Simulation summary

Crystal; System; Method; Remark; Result
SOCl2 precursor or reactant on an unpassivated monoclinic ZrO2(-111) surface; coverage 0.75 per nm², intact; HSE06-D3//r²SCAN+rVV10; "not checked against measurements; at best metastable, as a reacted form is lower in r2SCAN+rVV10"; adsorption energy (negative if bound) -1.30 eV
tetragonal (P42/nmc) HfO2 with Sc on 3.12% of the cation sites and Nb on 3.12% of the cation sites; stress-free, one quasi-random Hf30ScNbO64 cell; HSE06 on r²SCAN+rVV10 geometries; the same calculation in r2SCAN+rVV10 missed its lab check; ΔE relative to the polar Pca2_1 phase 69.6 meV per formula unit